DFT results

AgNiSr2 (P63/mmc) / r2SCAN / C33: 29.92 GPa / C44: 5.44 GPa / VRH Poisson's ratio: 0.330 / longitudinal sound velocity v_l (polycrystalline): 2.935 km s⁻¹ / isotropic aggregate V_S: 1.480 km s⁻¹ / elastic-constant Debye temperature T_D: 154.1 K
Mg2ZrTiIr2Zn2 (P-4m2) / r2SCAN / C33: 182.8 GPa / C44: 76.95 GPa / VRH Poisson's ratio: 0.336 / longitudinal sound velocity v_l (polycrystalline): 4.808 km s⁻¹ / isotropic aggregate V_S: 2.388 km s⁻¹ / elastic-constant Debye temperature T_D: 316.9 K
Y2Pt3PdGa2 (P3m1) / PBEsol / C33: 196.6 GPa / C44: 50.34 GPa / VRH Poisson's ratio: 0.348 / longitudinal sound velocity v_l (polycrystalline): 4.184 km s⁻¹ / isotropic aggregate V_S: 2.018 km s⁻¹ / elastic-constant Debye temperature T_D: 256.6 K
Ag3Pt2 (I4/mmm) / r2SCAN / C33: 184.8 GPa / C44: 53.48 GPa / VRH Poisson's ratio: 0.379 / longitudinal sound velocity v_l (polycrystalline): 3.811 km s⁻¹ / isotropic aggregate V_S: 1.685 km s⁻¹ / elastic-constant Debye temperature T_D: 223.2 K
LaFAt2 (R3m) / HSE06+D3 / C33: 14.51 GPa / C44: 2.99 GPa / VRH Poisson's ratio: 0.286
Nb5O2 (I4/mmm) / rVV10 / C33: 346.7 GPa / C44: 48.21 GPa / VRH Poisson's ratio: 0.355
dialuminum trisulfide (I41md) / HSE06 / C33: 58.65 GPa / C44: 22.96 GPa / VRH Poisson's ratio: 0.237 / longitudinal sound velocity v_l (polycrystalline): 5.465 km s⁻¹ / isotropic aggregate V_S: 3.209 km s⁻¹ / elastic-constant Debye temperature T_D: 366.9 K
InRu4Nb3 (R-3m) / HSE06 / C33: 384.8 GPa / C44: 50.36 GPa / VRH Poisson's ratio: 0.370 / longitudinal sound velocity v_l (polycrystalline): 5.641 km s⁻¹ / isotropic aggregate V_S: 2.563 km s⁻¹ / elastic-constant Debye temperature T_D: 344.2 K
MoNb2Ge2 (P4/mbm) / PBEsol / C33: 274.1 GPa / C44: 135.0 GPa / VRH Poisson's ratio: 0.279 / longitudinal sound velocity v_l (polycrystalline): 6.190 km s⁻¹ / isotropic aggregate V_S: 3.425 km s⁻¹ / elastic-constant Debye temperature T_D: 451.6 K
InAg2Sc3 (P4/mmm) / r2SCAN / C33: 105.8 GPa / C44: 55.34 GPa / VRH Poisson's ratio: 0.307 / longitudinal sound velocity v_l (polycrystalline): 4.631 km s⁻¹ / isotropic aggregate V_S: 2.444 km s⁻¹ / elastic-constant Debye temperature T_D: 295.7 K
RuTi2Ge2 (P4/mbm) / PBEsol / C33: 211.2 GPa / C44: 106.3 GPa / VRH Poisson's ratio: 0.271 / longitudinal sound velocity v_l (polycrystalline): 6.254 km s⁻¹ / isotropic aggregate V_S: 3.505 km s⁻¹ / elastic-constant Debye temperature T_D: 469.9 K
AlB2-type Ga2Ba / r2SCAN / C33: 75.64 GPa / C44: 26.30 GPa / VRH Poisson's ratio: 0.210 / longitudinal sound velocity v_l (polycrystalline): 3.890 km s⁻¹ / isotropic aggregate V_S: 2.357 km s⁻¹ / elastic-constant Debye temperature T_D: 252.8 K